First-principles data

According to scalar-relativistic r²SCAN, the antimony–lanthanum neutral-atom pair in isolation (lowest electronic state found, interaction energy divided by the bare nuclear Coulomb repulsion) (remark: not checked against measurements) has a screening function φ(0.35 Å) of 0.0857, a screening function φ(0.4 Å) of 0.0682, a screening function φ(0.45 Å) of 0.0549, a screening function φ(0.5 Å) of 0.0446, a screening function φ(0.6 Å) of 0.0293 and a screening function φ(0.7 Å) of 0.0205.
According to scalar-relativistic r²SCAN, the phosphorus–tin neutral-atom pair in isolation (lowest electronic state found, interaction energy divided by the bare nuclear Coulomb repulsion) (remark: not checked against measurements) has a screening function φ(1.2 Å) of 0.00564, a screening function φ(1.3 Å) of 0.00403, a screening function φ(1.4 Å) of 0.00279, a screening function φ(1.5 Å) of 0.00183, a screening function φ(1.6 Å) of 0.00109 and a screening function φ(1.8 Å) of 0.000120.
According to scalar-relativistic r²SCAN, the argon–hafnium neutral-atom pair in isolation (lowest electronic state found, interaction energy divided by the bare nuclear Coulomb repulsion) (remark: not checked against measurements; lacks spin-orbit coupling, which matters here) has a screening function φ(1.6 Å) of 0.00119, a screening function φ(1.8 Å) of 0.000629, a screening function φ(2 Å) of 0.000330, a screening function φ(2.2 Å) of 0.000178, a screening function φ(2.4 Å) of 0.000105 and a screening function φ(2.6 Å) of 6.42e-05.
At the scalar-relativistic r²SCAN level, the oxygen–neon neutral-atom pair in isolation (lowest electronic state found, interaction energy divided by the bare nuclear Coulomb repulsion) (remark: not checked against measurements) shows a screening function φ(0.3 Å) of 0.225, a screening function φ(0.35 Å) of 0.182, a screening function φ(0.4 Å) of 0.147, a screening function φ(0.45 Å) of 0.118, a screening function φ(0.5 Å) of 0.0948 and a screening function φ(0.6 Å) of 0.0615.
According to scalar-relativistic r²SCAN, an isolated pair of neutral Ge and Sn atoms (lowest electronic state found, the interaction energy over the bare nuclei's repulsion) (remark: not checked against measurements) has a screening function φ(1.3 Å) of 0.00243, a screening function φ(1.4 Å) of 0.00166, a screening function φ(1.5 Å) of 0.00111, a screening function φ(1.6 Å) of 0.000717, a screening function φ(1.8 Å) of 0.000224 and a screening function φ(2 Å) of -4.37e-05.
At the scalar-relativistic r²SCAN level, the phosphorus–barium neutral-atom pair in isolation (lowest electronic state found, interaction energy divided by the bare nuclear Coulomb repulsion) (remark: not checked against measurements) shows a screening function φ(1.2 Å) of 0.00751, a screening function φ(1.3 Å) of 0.00548, a screening function φ(1.4 Å) of 0.00388, a screening function φ(1.5 Å) of 0.00269, a screening function φ(1.6 Å) of 0.00182 and a screening function φ(1.8 Å) of 0.000693.
At the scalar-relativistic r²SCAN level, the iridium–gold neutral-atom pair in isolation (lowest electronic state found, interaction energy divided by the bare nuclear Coulomb repulsion) (remark: not checked against measurements) shows a screening function φ(1 Å) of 0.00379 and a screening function φ(1.1 Å) of 0.00259.
At the scalar-relativistic r²SCAN level, the helium–chromium neutral-atom pair in isolation (lowest electronic state found, interaction energy divided by the bare nuclear Coulomb repulsion) (remark: not checked against measurements) shows a screening function φ(0.6 Å) of 0.0659, a screening function φ(0.7 Å) of 0.0485, a screening function φ(0.8 Å) of 0.0355, a screening function φ(0.9 Å) of 0.0257, a screening function φ(1 Å) of 0.0185 and a screening function φ(1.1 Å) of 0.0133.
At the scalar-relativistic r²SCAN level, an isolated pair of neutral Ne and V atoms (lowest electronic state found, the interaction energy over the bare nuclei's repulsion) (remark: not checked against measurements) shows a screening function φ(0.125 Å) of 0.427, a screening function φ(0.15 Å) of 0.372, a screening function φ(0.2 Å) of 0.284, a screening function φ(0.25 Å) of 0.221, a screening function φ(0.3 Å) of 0.178 and a screening function φ(0.35 Å) of 0.147.
At the scalar-relativistic r²SCAN level, an isolated pair of neutral Ca and Kr atoms (lowest electronic state found, the interaction energy over the bare nuclei's repulsion) (remark: not checked against measurements) shows a screening function φ(1.2 Å) of 0.00784, a screening function φ(1.3 Å) of 0.00608, a screening function φ(1.4 Å) of 0.00467, a screening function φ(1.5 Å) of 0.00358, a screening function φ(1.6 Å) of 0.00274 and a screening function φ(1.8 Å) of 0.00157.
At the scalar-relativistic r²SCAN level, the scandium–tellurium neutral-atom pair in isolation (lowest electronic state found, interaction energy divided by the bare nuclear Coulomb repulsion) (remark: not checked against measurements) shows a screening function φ(2 Å) of -6.41e-05 and a screening function φ(2.2 Å) of -0.000413.
At the scalar-relativistic r²SCAN level, the iron–thallium neutral-atom pair in isolation (lowest electronic state found, interaction energy divided by the bare nuclear Coulomb repulsion) (remark: not checked against measurements) shows a screening function φ(0.8 Å) of 0.0122 and a screening function φ(0.9 Å) of 0.00844.
At the scalar-relativistic r²SCAN level, an isolated pair of neutral Y and Ba atoms (lowest electronic state found, the interaction energy over the bare nuclei's repulsion) (remark: not checked against measurements) shows a screening function φ(0.35 Å) of 0.0931, a screening function φ(0.4 Å) of 0.0729, a screening function φ(0.45 Å) of 0.0589, a screening function φ(0.5 Å) of 0.0486, a screening function φ(0.6 Å) of 0.0336 and a screening function φ(0.7 Å) of 0.0230.
According to scalar-relativistic r²SCAN, the vanadium–arsenic neutral-atom pair in isolation (lowest electronic state found, interaction energy divided by the bare nuclear Coulomb repulsion) (remark: not checked against measurements) has a screening function φ(0.6 Å) of 0.0382, a screening function φ(0.7 Å) of 0.0268 and a screening function φ(0.8 Å) of 0.0193.
According to scalar-relativistic r²SCAN, the Al + Al system (two neutral atoms in free space) (lowest electronic state found, interaction energy divided by the bare nuclear Coulomb repulsion) (remark: not checked against measurements) has a screening function φ(0.1 Å) of 0.513, a screening function φ(0.125 Å) of 0.450, a screening function φ(0.15 Å) of 0.399, a screening function φ(0.2 Å) of 0.315, a screening function φ(0.25 Å) of 0.248 and a screening function φ(0.3 Å) of 0.198.
According to scalar-relativistic r²SCAN, the beryllium–yttrium neutral-atom pair in isolation (lowest electronic state found, interaction energy divided by the bare nuclear Coulomb repulsion) (remark: not checked against measurements) has a screening function φ(1.4 Å) of 0.00487, a screening function φ(1.5 Å) of 0.00371, a screening function φ(1.6 Å) of 0.00283, a screening function φ(1.8 Å) of 0.00156, a screening function φ(2 Å) of 0.000383 and a screening function φ(2.2 Å) of -0.000434.
According to scalar-relativistic r²SCAN, the silicon–selenium neutral-atom pair in isolation (lowest electronic state found, interaction energy divided by the bare nuclear Coulomb repulsion) (remark: not checked against measurements) has a screening function φ(0.2 Å) of 0.263, a screening function φ(0.25 Å) of 0.206, a screening function φ(0.3 Å) of 0.160, a screening function φ(0.35 Å) of 0.127, a screening function φ(0.4 Å) of 0.102 and a screening function φ(0.45 Å) of 0.0844.
According to scalar-relativistic r²SCAN, an isolated pair of neutral Mo and Te atoms (lowest electronic state found, the interaction energy over the bare nuclei's repulsion) (remark: not checked against measurements) has a screening function φ(2.4 Å) of -0.000187.
At the scalar-relativistic r²SCAN level, the titanium–zirconium neutral-atom pair in isolation (lowest electronic state found, interaction energy divided by the bare nuclear Coulomb repulsion) (remark: not checked against measurements; r2SCAN's free Ti atom has a configuration that isn't the lowest in CCSD(T); r2SCAN's free Zr atom has a configuration that isn't the lowest in CCSD(T)) shows a screening function φ(0.9 Å) of 0.0132, a screening function φ(1 Å) of 0.00913, a screening function φ(1.1 Å) of 0.00622, a screening function φ(1.2 Å) of 0.00416, a screening function φ(1.3 Å) of 0.00268 and a screening function φ(1.4 Å) of 0.00163.
According to scalar-relativistic r²SCAN, an isolated pair of neutral Zn atoms (lowest electronic state found, the interaction energy over the bare nuclei's repulsion) (remark: not checked against measurements) has a screening function φ(0.25 Å) of 0.180, a screening function φ(0.3 Å) of 0.141, a screening function φ(0.35 Å) of 0.111, a screening function φ(0.4 Å) of 0.0853, a screening function φ(0.45 Å) of 0.0667 and a screening function φ(0.5 Å) of 0.0533.
At the scalar-relativistic r²SCAN level, the lithium–iridium neutral-atom pair in isolation (lowest electronic state found, interaction energy divided by the bare nuclear Coulomb repulsion) (remark: not checked against measurements; lacks spin-orbit coupling, which matters here) shows a screening function φ(0.7 Å) of 0.0254, a screening function φ(0.8 Å) of 0.0172, a screening function φ(0.9 Å) of 0.0116, a screening function φ(1 Å) of 0.00779, a screening function φ(1.1 Å) of 0.00524 and a screening function φ(1.2 Å) of 0.00359.
According to scalar-relativistic r²SCAN, an isolated pair of neutral Cd and Pt atoms (lowest electronic state found, the interaction energy over the bare nuclei's repulsion) (remark: not checked against measurements) has a screening function φ(0.4 Å) of 0.0613, a screening function φ(0.45 Å) of 0.0479, a screening function φ(0.5 Å) of 0.0381, a screening function φ(0.6 Å) of 0.0252, a screening function φ(0.7 Å) of 0.0169 and a screening function φ(0.8 Å) of 0.0113.
At the scalar-relativistic r²SCAN level, an isolated pair of neutral Br and Bi atoms (lowest electronic state found, the interaction energy over the bare nuclei's repulsion) (remark: not checked against measurements) shows a screening function φ(0.35 Å) of 0.0832, a screening function φ(0.4 Å) of 0.0657, a screening function φ(0.45 Å) of 0.0521, a screening function φ(0.5 Å) of 0.0413, a screening function φ(0.6 Å) of 0.0270 and a screening function φ(0.7 Å) of 0.0185.
According to scalar-relativistic r²SCAN, the strontium–rhenium neutral-atom pair in isolation (lowest electronic state found, interaction energy divided by the bare nuclear Coulomb repulsion) (remark: not checked against measurements) has a screening function φ(0.35 Å) of 0.0823, a screening function φ(0.4 Å) of 0.0646, a screening function φ(0.45 Å) of 0.0512, a screening function φ(0.5 Å) of 0.0403, a screening function φ(0.6 Å) of 0.0255 and a screening function φ(0.7 Å) of 0.0169.
According to scalar-relativistic r²SCAN, an isolated pair of neutral Ca and Co atoms (lowest electronic state found, the interaction energy over the bare nuclei's repulsion) (remark: not checked against measurements) has a screening function φ(0.2 Å) of 0.261, a screening function φ(0.25 Å) of 0.202, a screening function φ(0.3 Å) of 0.155, a screening function φ(0.35 Å) of 0.121, a screening function φ(0.4 Å) of 0.0970 and a screening function φ(0.45 Å) of 0.0794.
At the scalar-relativistic r²SCAN level, the aluminum–copper neutral-atom pair in isolation (lowest electronic state found, interaction energy divided by the bare nuclear Coulomb repulsion) (remark: not checked against measurements) shows a screening function φ(0.5 Å) of 0.0683, a screening function φ(0.6 Å) of 0.0473, a screening function φ(0.7 Å) of 0.0332, a screening function φ(0.8 Å) of 0.0222, a screening function φ(0.9 Å) of 0.0148 and a screening function φ(1 Å) of 0.00991.
At the scalar-relativistic r²SCAN level, the silicon–niobium neutral-atom pair in isolation (lowest electronic state found, interaction energy divided by the bare nuclear Coulomb repulsion) (remark: not checked against measurements) shows a screening function φ(0.5 Å) of 0.0677, a screening function φ(0.6 Å) of 0.0457, a screening function φ(0.7 Å) of 0.0327, a screening function φ(0.8 Å) of 0.0243, a screening function φ(0.9 Å) of 0.0180 and a screening function φ(1 Å) of 0.0130.
At the scalar-relativistic r²SCAN level, the sulfur–tin neutral-atom pair in isolation (lowest electronic state found, interaction energy divided by the bare nuclear Coulomb repulsion) (remark: not checked against measurements) shows a screening function φ(2 Å) of -0.000766.
At the scalar-relativistic r²SCAN level, the manganese–germanium neutral-atom pair in isolation (lowest electronic state found, interaction energy divided by the bare nuclear Coulomb repulsion) (remark: not checked against measurements) shows a screening function φ(0.25 Å) of 0.184, a screening function φ(0.3 Å) of 0.143, a screening function φ(0.35 Å) of 0.115, a screening function φ(0.4 Å) of 0.0903, a screening function φ(0.45 Å) of 0.0700 and a screening function φ(0.5 Å) of 0.0552.
At the scalar-relativistic r²SCAN level, the vanadium–lanthanum neutral-atom pair in isolation (lowest electronic state found, interaction energy divided by the bare nuclear Coulomb repulsion) (remark: not checked against measurements) shows a screening function φ(0.7 Å) of 0.0231, a screening function φ(0.8 Å) of 0.0164 and a screening function φ(0.9 Å) of 0.0116.
According to scalar-relativistic r²SCAN, the lutetium–hafnium neutral-atom pair in isolation (lowest electronic state found, interaction energy divided by the bare nuclear Coulomb repulsion) (remark: not checked against measurements) has a screening function φ(0.4 Å) of 0.0529, a screening function φ(0.45 Å) of 0.0412, a screening function φ(0.5 Å) of 0.0324, a screening function φ(0.6 Å) of 0.0199, a screening function φ(0.7 Å) of 0.0124 and a screening function φ(0.8 Å) of 0.00800.
At the scalar-relativistic r²SCAN level, the chlorine–xenon neutral-atom pair in isolation (lowest electronic state found, interaction energy divided by the bare nuclear Coulomb repulsion) (remark: not checked against measurements) shows a screening function φ(2 Å) of 0.000606, a screening function φ(2.2 Å) of 0.000268, a screening function φ(2.4 Å) of 8.75e-05, a screening function φ(2.6 Å) of -4.34e-07 and a screening function φ(2.8 Å) of -3.65e-05.